Computed values

compound & symmetry & theory & remark & result \\
\hline
Al2ZrO5 & Cmcm & r2SCAN & - & bulk elastic modulus 170 GPa \\
MgAl2TeSe3 & P2/m, no. 10 & r²SCAN+rVV10 & - & crystallographic density D_x 4.06 g/cm³; E_compound − E_competing phases 7 meV atom⁻¹; cohesive energy 3.87 eV per atom \\
ThFe2SnC & Cmcm, no. 63 & r2SCAN & - & crystallographic density D_x 9.16 g/cm³; E_compound − E_competing phases 108 meV atom⁻¹; cohesive energy 5.41 eV per atom; electronic density of states at the Fermi level N(E_F) 0.20 per eV per atom \\
Bi2Be3Cl12 & Amm2, no. 38 & rev-vdW-DF2 & - & crystallographic density D_x 3.14 g/cm³; E_compound − E_competing phases 41 meV atom⁻¹ \\
MgVMo3N6 & P-6c2, no. 188 & PBEsol & - & crystallographic density D_x 6.85 g/cm³; E_compound − E_competing phases 36 meV atom⁻¹; electronic density of states at the Fermi level N(E_F) 0.45 per eV per atom \\
Mg3NTe2 & Cm, no. 8 & r²SCAN+rVV10 & - & E_f -0.72 eV per atom \\
CoNb4SiTe4 & Ibam, no. 72 & optB88-vdW & - & cell volume per atom 23.3 Å^3/atom \\
Cu2NiWS6 & P21, no. 4 & r²SCAN+rVV10 & - & crystallographic density D_x 4.67 g/cm³; E_compound − E_competing phases 151 meV atom⁻¹; cohesive energy 4.38 eV per atom; electronic density of states at the Fermi level N(E_F) 0.26 per eV per atom \\
ZrTaVO7 & P21/m & r²SCAN+rVV10 & - & crystallographic density D_x 4.92 g/cm³; cohesive energy 7.00 eV per atom \\
Co2Ni3In & P21/m & r2SCAN & - & magnetization M 0.81 μB/atom \\
MnVO3 & Pnma, no. 62 & r²SCAN+U & - & E_f -2.33 eV per atom \\
TiWB2 & Amm2 & r2SCAN & - & bulk elastic modulus 295 GPa \\
Li2FeF4 & Pbam, no. 55 & r²SCAN+U & - & theoretical bandgap energy 3.38 eV \\
CoSc2ZrO6 & Pna21 & r²SCAN+U & - & largest atomic magnetic moment 2.47 μ_B; magnetization 0.00 T; energy change from FM to the most stable non-FM ordering -18 meV per magnetic atom \\
TiNiSi (11-21) & P-62m, no. 189 & r2SCAN & - & γ_surf 2.19 J m-2 \\
Sr4Ni2O7 & C2/m, no. 12 & r²SCAN+U & the magnetic order is undecided & largest atomic magnetic moment 1.09 μ_B; magnetization 0.13 T; absolute value of the spin polarization at E_F 13 %; energy change from FM to the most stable non-FM ordering 1 meV per magnetic atom \\